First-principles data

DFT-r2SCAN gives Y$_{3}$AcAu$_{4}$Sn$_{4}$ intermetallic (space group P$\bar{4}$3m, cubic) a density of 9.17 g/cm³, an energy above competing phases of 50 meV/atom and a cohesive energy of 4.46 eV/atom. DFT-r2SCAN predicts that Y4AgGa3 (space group C2/m) has a density of 5.77 g/cm³, an energy above competing phases of 21 meV/atom, a cohesive energy of 4.12 eV/atom and a states at Fermi level of 0.44 per eV per atom. DFT-r2SCAN gives Ba2CuTaTe5 (space group Pm) a density of 6.15 g/cm³, an energy above competing phases of 80 meV/atom, a cohesive energy of 4.09 eV/atom and a states at Fermi level of 0.27 per eV per atom. r2SCAN+rVV10 predicts that ordered GeSe$_{0.5}$S$_{0.5}$ (space group P2$_{1}$/m, monoclinic) has a density of 4.76 g/cm³, an energy above competing phases of 30 meV/atom and a cohesive energy of 3.72 eV/atom. r2SCAN+rVV10 predicts that Sn$_{2}$InCuSiN$_{4}$ (space group P2$_{1}$/c, monoclinic) has a density of 6.17 g/cm³ and a cohesive energy of 4.45 eV/atom. DFT-r2SCAN gives Sr3Al2N4 (space group Pnma) a density of 4.40 g/cm³ and a cohesive energy of 4.73 eV/atom. When Sr3Al2N4 (orthorhombic) is measured, the density is 4.38 g/cm³ (single crystal, calculated from lattice parameters). r2SCAN+rVV10 gives Hf$_{3}$P$_{4}$ (hafnium phosphide) (space group R$\bar{3}$m, rhombohedral) a density of 8.13 g/cm³, a cohesive energy of 6.01 eV/atom and a states at Fermi level of 0.336 per eV per atom. DFT-r2SCAN predicts that Bi2O3 (space group P62) has a density of 6.96 g/cm³, an energy above competing phases of 174 meV/atom and a cohesive energy of 3.73 eV/atom. In the lab, Bi2O3 (P21/c) shows a cohesive energy of 1735.6 kJ/mol (298 K, enthalpy of atomisation at 298.15 K). In the lab, Bi2O3 (α, P21/c) shows a density of 9.2 g/cm³ (directly measured density). DFT-r2SCAN predicts that Co$_{2}$IrSn intermetallic (space group Cmcm, orthorhombic) (no spin) has a density of 13.24 g/cm³, a cohesive energy of 4.75 eV/atom and a states at Fermi level of 0.793 per eV per atom. r2SCAN+rVV10 predicts that Y$_{2}$TaPdS$_{6}$ (yttrium tantalum palladium sulfide) (space group P$\bar{1}$, triclinic) has a density of 4.90 g/cm³, an energy above competing phases of 107 meV/atom, a cohesive energy of 5.56 eV/atom and a states at Fermi level of 0.47 per eV per atom. DFT-r2SCAN predicts that GeSeS$_{2}$ (space group P$\bar{1}$, triclinic) has a density of 3.13 g/cm³ and a cohesive energy of 3.30 eV/atom. DFT-r2SCAN predicts that CuFe$_{5}$N$_{4}$ (copper iron nitride) (space group P1, triclinic) has a density of 6.24 g/cm³, an energy above competing phases of 185 meV/atom and a cohesive energy of 4.58 eV/atom. DFT-r2SCAN predicts that CoGaAl intermetallic (space group Imma, orthorhombic) has a density of 6.03 g/cm³, an energy above competing phases of 48 meV/atom, a cohesive energy of 4.03 eV/atom and a states at Fermi level of 0.26 per eV per atom. r2SCAN+U predicts that TiTaO$_{3}$ (titanium tantalum oxide) (space group Pmn2$_{1}$, orthorhombic) has a density of 8.13 g/cm³ and an energy above competing phases of 68 meV/atom. DFT-r2SCAN gives PdHf2O6 (space group Pbcn) a density of 8.76 g/cm³, an energy above competing phases of 103 meV/atom and a cohesive energy of 6.34 eV/atom. DFT-r2SCAN predicts that Mn$_{2}$FeRu intermetallic (space group P4/mmm, tetragonal) has a density of 8.33 g/cm³, an energy above competing phases of 68 meV/atom, a cohesive energy of 4.39 eV/atom and a states at Fermi level of 0.72 per eV per atom. DFT-r2SCAN predicts that BaVSe$_{4}$ (barium vanadium selenide) (space group P4/nbm, tetragonal) has a density of 4.22 g/cm³, an energy above competing phases of 138 meV/atom, a cohesive energy of 3.91 eV/atom and a states at Fermi level of 0.54 per eV per atom. DFT-r2SCAN gives Y$_{5}$Sb$_{3}$O$_{14}$ (space group Pm, monoclinic) a density of 5.79 g/cm³, an energy above competing phases of 32 meV/atom and a cohesive energy of 6.02 eV/atom. r2SCAN+U predicts that Cu$_{2}$Ni$_{2}$O$_{5}$ (copper nickel oxide) (space group Pnnm, orthorhombic) has a density of 5.93 g/cm³. DFT-r2SCAN gives Ba$_{4}$PtIr$_{2}$O$_{12}$ (barium platinum iridium oxide) (space group C2/m, monoclinic) a density of 8.33 g/cm³ and a cohesive energy of 5.08 eV/atom. r2SCAN+rVV10 predicts that Rb$_{2}$ZnCr$_{2}$Se$_{4}$ (rubidium zinc chromium selenide) (space group P4$_{2}$/nnm, tetragonal) has a density of 4.52 g/cm³, an energy above competing phases of 111 meV/atom and a cohesive energy of 3.31 eV/atom. DFT-r2SCAN gives SrMo$_{2}$O$_{7}$ (strontium molybdenum oxide) (space group P4/mbm, tetragonal) a density of 3.89 g/cm³, an energy above competing phases of 128 meV/atom and a cohesive energy of 5.66 eV/atom. r2SCAN+U predicts that Mn2VF6 (space group P42/mnm) has a density of 3.91 g/cm³ and an energy above competing phases of 2 meV/atom. DFT-r2SCAN gives TaVGe$_{2}$ (tantalum vanadium germanide) (space group R3, rhombohedral) a density of 10.06 g/cm³, an energy above competing phases of 85 meV/atom, a cohesive energy of 5.37 eV/atom and a states at Fermi level of 0.40 per eV per atom.